Simulation summary

formula & symmetry & theory & result \\
\hline
wolframite-type InVO$_{4}$ & P2/c & DFT-r2SCAN & DOS effective mass of electrons m$_{de}$ 3.91 mₑ; smallest principal value of the conduction-band effective mass tensor 1.66 mₑ; effective electron mass m$_{n}$* in the direction of largest mass 8.03 mₑ; energy separation to the next conduction band at the CBM 0.71 eV; m*$_{DOS}$,h 2.13 mₑ; lowest hole effective mass in any crystal direction 0.79 mₑ \\
rhombohedral NaAlS$_{2}$ & R$\bar{3}$m & DFT-r2SCAN & DOS effective mass of electrons m$_{de}$ 1.02 mₑ; smallest principal value of the conduction-band effective mass tensor 0.35 mₑ; effective electron mass m$_{n}$* in the direction of largest mass 0.89 mₑ; energy separation to the next conduction band at the CBM 2.06 eV; m*$_{DOS}$,h 5.91 mₑ; lowest hole effective mass in any crystal direction 0.81 mₑ \\
Cu3CdSeI3 & P-3m1 & r2SCAN+D4 & DOS effective mass of electrons m$_{de}$ 0.37 mₑ; minimum interband spacing to the next-higher band over near-edge electron states 0.34 eV; smallest principal value of the conduction-band effective mass tensor 0.25 mₑ; effective electron mass m$_{n}$* in the direction of largest mass 2.44 mₑ; energy separation to the next conduction band at the CBM 0.38 eV; m*$_{DOS}$,h 4.18 mₑ \\
monoclinic RbAuI$_{3}$ & C2/m & r2SCAN+rVV10 & DOS effective mass of electrons m$_{de}$ 1.10 mₑ; smallest principal value of the conduction-band effective mass tensor 0.11 mₑ; energy separation to the next conduction band at the CBM 2.72 eV; m*$_{DOS}$,h 1.06 mₑ; lowest hole effective mass in any crystal direction 0.25 mₑ; effective hole mass m$_{h}$* along the direction of largest mass 2.98 mₑ \\
Tl2IBr & P4/mmm & r2SCAN+rVV10 & DOS effective mass of electrons m$_{de}$ 0.42 mₑ; smallest principal value of the conduction-band effective mass tensor 0.39 mₑ; effective electron mass m$_{n}$* in the direction of largest mass 0.40 mₑ; energy separation to the next conduction band at the CBM 0.07 eV; m*$_{DOS}$,h 0.58 mₑ; lowest hole effective mass in any crystal direction 0.49 mₑ \\
tetragonal MgNH & P4/nmm & DFT-r2SCAN & DOS effective mass of electrons m$_{de}$ 0.32 mₑ; smallest principal value of the conduction-band effective mass tensor 0.29 mₑ; effective electron mass m$_{n}$* in the direction of largest mass 0.43 mₑ; energy separation to the next conduction band at the CBM 1.79 eV; m*$_{DOS}$,h 4.00 mₑ; lowest hole effective mass in any crystal direction 1.53 mₑ \\
Cs3AuSn4 & Pmmn & r2SCAN+rVV10 & DOS effective mass of electrons m$_{de}$ 1.07 mₑ; smallest principal value of the conduction-band effective mass tensor 0.39 mₑ; effective electron mass m$_{n}$* in the direction of largest mass 1.11 mₑ; energy separation to the next conduction band at the CBM 0.00 eV; m*$_{DOS}$,h 2.32 mₑ; lowest hole effective mass in any crystal direction 0.18 mₑ \\
2H-LiNbS$_{2}$ & - & r2SCAN+D4 & DOS effective mass of electrons m$_{de}$ 2.01 mₑ; minimum interband spacing to the next-higher band over near-edge electron states 0.45 eV; smallest principal value of the conduction-band effective mass tensor 0.49 mₑ; effective electron mass m$_{n}$* in the direction of largest mass 0.71 mₑ; energy separation to the next conduction band at the CBM 0.73 eV; m*$_{DOS}$,h 0.57 mₑ \\
monoclinic ThTeO$_{5}$ & C2/c & DFT-r2SCAN & DOS effective mass of electrons m$_{de}$ 0.52 mₑ; smallest principal value of the conduction-band effective mass tensor 0.41 mₑ; effective electron mass m$_{n}$* in the direction of largest mass 0.76 mₑ; energy separation to the next conduction band at the CBM 1.80 eV; m*$_{DOS}$,h 2.90 mₑ; lowest hole effective mass in any crystal direction 1.81 mₑ \\
hexagonal AsI$_{3}$ & P6$_{3}$/mmc & r2SCAN+D4 & DOS effective mass of electrons m$_{de}$ 8.56 mₑ; minimum interband spacing to the next-higher band over near-edge electron states 0.00 eV; smallest principal value of the conduction-band effective mass tensor 0.39 mₑ; effective electron mass m$_{n}$* in the direction of largest mass 22 mₑ; energy separation to the next conduction band at the CBM 0.12 eV; m*$_{DOS}$,h 2.39 mₑ \\
tetragonal Li$_{2}$SnGeS$_{4}$ & I$\bar{4}$2m & r2SCAN+rVV10 & DOS effective mass of electrons m$_{de}$ 1.82 mₑ; smallest principal value of the conduction-band effective mass tensor 0.30 mₑ; effective electron mass m$_{n}$* in the direction of largest mass 0.78 mₑ; energy separation to the next conduction band at the CBM 0.68 eV; m*$_{DOS}$,h 2.01 mₑ; lowest hole effective mass in any crystal direction 0.59 mₑ \\
alpha-CrO(OH) & R3m & r2SCAN+rVV10 & DOS effective mass of electrons m$_{de}$ 3.65 mₑ; smallest principal value of the conduction-band effective mass tensor 2.17 mₑ; effective electron mass m$_{n}$* in the direction of largest mass 2.75 mₑ; energy separation to the next conduction band at the CBM 0.08 eV; m*$_{DOS}$,h 4.20 mₑ; lowest hole effective mass in any crystal direction 2.55 mₑ \\